Simulation summary

Within DFT-HSE06, Os on Ga's site in wurtzite GaN in P63mc (charge +2, spin 1/2, about Cs symmetry, nucleus: Ga with 4 N at 1.91 to 2.05 Å, 3.21 Å from the atom with the most spin, mean of 2 alike) (remark: the isotropic part lacks core polarization) is found to have a gallium-69 hyperfine parameter along the principal axis of weakest coupling of 35.7 MHz, an intermediate-magnitude principal value of the ⁶⁹Ga hyperfine tensor of 36.3 MHz and a ⁶⁹Ga A-tensor eigenvalue of largest magnitude of 54.9 MHz.

Mn on In's site in zinc-blende InP in F-43m (charge -1, spin 5/2, about Td symmetry, nucleus: In with 4 P at 2.55 to 2.56 Å, 8.35 Å from the atom with the most spin, mean of 12 alike) was studied in r2SCAN on HSE06 geometries, where its integrated spin magnetization in the atom's Voronoi volume equals 0.001 electrons.

Within r2SCAN+rVV10, the band of the scissor of NH2 bonded to Hf and Si (one mode per cell) at the reacting site before the step N-Hf(NH2)(NMe2)2* + NH3 → N-Hf(NH2)2(NMe2)* + HNMe2 (earlier: Hf(NMe2)4 binds at N-H and loses NMe2 as HNMe2, then NH3 replaces the grafted group's NMe2 with NH2, releasing HNMe2) on β-Si3N4(0001) with 6.0 NH2 and 6.0 NH per nm² (1.5 nm² cell) (remark: such values missed their lab check in r2SCAN+rVV10) is found to have a harmonic vibrational frequency of 1577 cm⁻¹ and an ω_harm (D in place of H) of 1168 cm⁻¹.

Within PBEsol ΔSCF on r2SCAN geometries, a Hf atom (bonded to 5 O at 1.98 to 2.24 Å and 2 Pt at 3.03 to 3.06 Å; 3.6 Å from the defect's centre; 3.0 Å into the monoclinic HfO2(010) from the electrode's outer plane) at C on O's site (1.3 Å outside the electrode's outer plane) in a stack of m-HfO₂(010) between Pt(111) electrodes (remark: atoms' shifts narrowly missed their lab check; one small model of the interface; atoms move off their sites; the frozen core made Hf's shifts 21% too large in test molecules) is found to have a ΔBE (Hf 4f, same atom, with defect minus without) of 0.16 eV, a Hf 4f core-level shift in the initial-state approximation, with respect to the same atom in the absence of the defect of 0.25 eV and a core-hole screening contribution to the Hf 4f shift with respect to the same atom in the absence of the defect of -0.09 eV.

The complex formed by substitutional nitrogen on the oxygen site and substitutional nitrogen on the oxygen site (NO–NO) in rutile germanium dioxide in P4₂/mnm, No. 136 (charge 0, spin 1, about C2h symmetry, nucleus: O with 3 Ge at 1.86 to 1.91 Å, 2.89 Å from the atom with the most spin, mean of 4 alike) was studied in r2SCAN on HSE06 geometries (remark: in a test radical the isotropic part was over 25% off the all-electron value), where its ¹⁷O hyperfine coupling (Axx + Ayy + Azz)/3 equals 1.56 MHz and its anisotropic ¹⁷O hyperfine coupling constant b (A∥ = a + 2b) equals 0.16 MHz.

Within binary-encounter-Bethe (BEB) theory on G0W0 levels//ωB97X-D3(BJ), gaseous InH3(PMe3) (name: trihydrido(trimethylphosphine)indium) (remark: not checked against measurements) is found to have a Maxwellian electron-impact ionization rate coefficient at Te = 2 eV of 6.9e-16 m³/s, a Maxwellian electron-impact ionization rate coefficient at Te = 3 eV of 5e-15 m³/s, a Maxwellian electron-impact ionization rate coefficient at Te = 5 eV of 2.9e-14 m³/s and a Maxwellian electron-impact ionization rate coefficient at Te = 10 eV of 1.4e-13 m³/s.

Within DD-PBE0, interstitial H in amorphous Al-Sn-Zn oxide (Al:Sn:Zn = 1:2:4) (mean over sites, Fermi level at the conduction band minimum, against ½H2) (remark: a learned potential made the glass; not checked against measurements) is found to have an E^f (q = +1) of -0.07 eV and a defect formation energy for q = -1, with only the hydride counted at q = -1 of 0.30 eV.

Within r2SCAN ΔSCF, the complex formed by an oxygen vacancy defect and substitutional zirconium on the scandium site (VO–ZrSc) in bixbyite scandium oxide (charge -1, on the Sc site with 6 O at 2.08 to 2.16 Å, atom: Sc with 5 O at 2.05 to 2.27 Å, 2.1 Å from the defect) (remark: such values missed their lab check, which had only other elements) is found to have a Sc 2p core-level shift relative to the same site in the perfect crystal of -2.28 eV, a Sc 2p BE shift referenced to the mean over Sc sites in the pristine host of -2.31 eV, an initial-state contribution to the Sc 2p core-level shift relative to the same site in the perfect crystal of -0.91 eV and a ΔEB(Sc 2p) due to final-state effects (vs. the same site in the pristine host) of -1.37 eV.

A PKA on the Te sublattice of antimony telluride (tetradymite, CN = 3 (Sb), 140-atom cell, T = 0 K, r2SCAN+rVV10 cell parameters, knock-on direction ≈3° off [0001] and 53° off the line to a bonded neighbour, straight path missing the Te atom 3.8 Å ahead by 2.3 Å, E_PKA = 11.9 eV, single trajectory) was studied in r2SCAN molecular dynamics, where its PE at 79.61 fs, referenced to the perfect lattice equals 5.62 eV, its PE at 116.38 fs, referenced to the perfect lattice equals 7.91 eV, its PE at 176.38 fs, referenced to the perfect lattice equals 8.82 eV, its PE at 266.38 fs, referenced to the perfect lattice equals 7.77 eV, its PE at 393.88 fs, referenced to the perfect lattice equals 6.79 eV and its PE at 591.6 fs, referenced to the perfect lattice equals 6.01 eV.

Within DFT-r2SCAN, a freestanding 0.45 nm thick membrane with (100) surface orientation, made of AlOs in Pm3̄m, No. 221 (3-atomic-layer slab with two Al-terminated surfaces) (remark: the relaxation wasn't fully converged; magnetic here, unlike the bulk, perhaps spuriously) is found to have a g(EF), electronic density of states per atom at the Fermi level of 0.398 states/(eV atom).

gaseous CdCl (name: cadmium monochloride) was studied in binary-encounter-Bethe (BEB) theory on G0W0 levels//ωB97X-D3(BJ) (remark: not checked against measurements), where its peak position of the electron-impact ionization cross section equals 68 eV.

P at the Σ5 (210)/[001] symmetric tilt GB in body-centred cubic W (solute concentration at the boundary of 1 atom/0.90 nm²) was studied in RPBE (remark: only its sign in r2SCAN was checked against measurements; may depend strongly on the coverage), where its change in ideal work of separation per segregant atom, Rice-Wang thermodynamic model, segregant remaining at its as-fractured site (negative if embrittling) equals -0.88 eV.

Al on C's site next to a vacancy of C in C in Fd-3m (net spin 1 μB at charge 0 and 2 μB at charge -1) was studied in HISS, where its configuration-coordinate difference ΔQ between the q = 0 and q = -1 equilibrium geometries equals 1.48 amu^½ Å and its maximum ionic displacement between the 0 and -1 charge states equals 0.27 Å.

The band of the Si-O stretch of OH bonded to Si (mixed with the bend of OH bonded to Si; motion of the slab's own bonds; 5 modes per cell) at the reacting site before the step O-H* + Si(nPr)Cl3 → O-Si(nPr)Cl2* + HCl on alpha-cristobalite SiO₂ (101) surface carrying 4.9 × 10¹⁴ single silanols/cm² (supercell cross-section 1.6 nm²) was studied in r2SCAN+rVV10 (remark: not checked against measurements), where its integrated IR absorption intensity per cell, polarised along the surface normal equals 370 km/mol.

Within RPBE//r2SCAN+rVV10, the reaction H(surface) + 1/2 Br2(g) → Br(surface) + 1/2 H2(g) on H-terminated Ge(111) (one H per top Ge atom) with 4.8 H per nm² replaced by Br (1.25 nm^2 surface supercell) (remark: r2SCAN+rVV10 missed its lab check on metals) is found to have a mean energy change of the reaction on going from zero to this coverage of -1.07 eV.

Within r2SCAN+rVV10, the band of the rock of CH3 bonded to N (the highest in wavenumber of 3 such; one mode per cell) at the reacting site before the step SiMe3* → SiMe2* + Me* (earlier: SiMe3(NMe2) dissociates at its bond to NMe2) on bare Ru(0001) (1.0 nm² cell) (remark: such values missed their lab check in r2SCAN+rVV10) is found to have a harmonic vibrational frequency of 1206 cm⁻¹ and an ω_harm (D in place of H) of 1058 cm⁻¹.

Be-doped polar orthorhombic Hf₀.₅Zr₀.₅O₂ (Pca2₁) with Be on 3.12% of cation sites and charge-compensating vacancies on 1.56% of O sites ((001) film under +2% biaxial strain, one quasirandom Zr₁₆Hf₁₅BeO₆₃ supercell, lowest of the unconstrained polarization-reversal paths found, 32 f.u. reversed) was studied in HSE06 on r2SCAN+rVV10 geometries, where its calculated bandgap (at the transition state) equals 5.48 eV.

the gas-phase dissociative electron attachment e⁻ + V(NCO)4 → V(NCO)3⁻ + NCO was studied in ωB97M-V//ωB97X-D3(BJ) (remark: not checked against measurements; far from the other functionals), where its thermochemical reaction threshold ΔE(0 K) equals -0.07 eV.

Within DFT-r2SCAN, hafnium disilicide in Cmcm, No. 63 (C49 phase (c < a < b setting), uniaxial tension along [100], lateral stresses relaxed) (remark: past the first instability in r2SCAN) is found to have an ε_trans (⊥ load, ⊥ [010]) at ε_axial = +25% of -5.2 %.

the [Hf(C₆H₄NO₂)(OH)₃(H₂O)₂] species in an aqueous medium (capped octahedral, singlet, ligand bound by 1 carboxyl O and 1 ring N; ligand, in any protonation state: picolinate) was studied in B3LYP-D4/C-PCM with no outer waters, where its highest ν_harm equals 3831 cm⁻¹.

Within TASK on r2SCAN+rVV10 geometries, the TiN/Al₀.₆₇Sc₀.₃₃N/TiN stack in short circuit ((0001)-oriented wurtzite film, Ti-terminated (111) electrodes) (8 cation planes thick, ordered alloy with zigzag chains of the rarer cation, rock-salt TiN strained to fit the film, single domain, with Mg in place of all the outermost cations at its top interface, polarized away from the top interface) (remark: not checked against measurements; the electrode is strained by up to 5.6%) is found to have an out-of-plane E-field in the film (negative if depolarizing) of 0.6 MV/cm.

A surface O atom (bonded to Hf, and to Si of the adsorbate; accepting an H bond from O; 1.2 Å below the adsorbate-free surface's top heavy atom) beside intact adsorbed SiCl2 on amorphous HfO2 with 6.7 OH per nm² (coverage 0.84 per nm²) was studied in r2SCAN+rVV10 (remark: one small patch, and a learned potential made the glass; a bond of the surface opens), where its r(O-Hf) equals 2.02 Å, its distance from surface O to the bonded Si atom of the adsorbate equals 1.66 Å and its H···A hydrogen-bond length (accepted from O) equals 1.62 Å.

Ga vacancy (V_Ga) near the heterojunction of pseudomorphic Al₀.₅Ga₀.₅N with GaN(0001) (1.6 Å inside GaN from its N-polar (0001̄) interface with Al₀.₅Ga₀.₅N (interface 2), bonded to 4 N) was studied in TASK (remark: one site in one model; the same calculation in HSE06 missed its lab check), where its effective correlation energy U for defect charge q = -1 equals 0.43 eV and its effective correlation energy U for defect charge q = -2 equals 0.48 eV.

Substitutional tungsten on the zirconium site (WZr) in monoclinic zirconia (charge +1, spin 1/2, about C1 symmetry, nucleus: Zr with 7 O at 2.04 to 2.27 Å, 3.33 Å from the atom with the most spin) was studied in PBEsol on HSE06 geometries (remark: not checked against measurements), where its CQ(⁹¹Zr) equals -24.7 MHz.